Simulation summary

(110) ZnF2, reaction Zn(PMe3)2* + 2 F* → Zn vacancy + ZnF2(PMe3)2(g) at a top Zn atom (originally bonded to 5 F), surface area of 1.65 nm² per cell
functional: ωB97M-V//r2SCAN+rVV10
remark: not checked against measurements; a state may be metastable
energy required for desorption of the etch product: 3.67 eV

BaF2(111), reaction Ba(OCH3)2* → Ba vacancy + Ba(OCH3)2(g) at a top Ba atom (originally bonded to 7 F), 1.48 nm² cell
functional: ωB97M-V//r2SCAN+rVV10
remark: not checked against measurements
energy required for desorption of the etch product: 5.91 eV